First-principles data

We ran r2SCAN ΔSCF on HSE06 geometries on a Si atom (bonded to 4 O at 1.61 to 1.63 Å; 1.4 Å into the amorphous SiO2 from the interface) in a stack of nitrided SiO2 film on the Si(110) substrate (remark: atoms' shifts narrowly missed their lab check; one small model of the interface; the frozen core made Si's shifts 12% too large in test molecules; includes this model's interface dipole) and found that its core-level Si 2p binding-energy shift (relative to the mean line inside the Si) is 3.85 eV.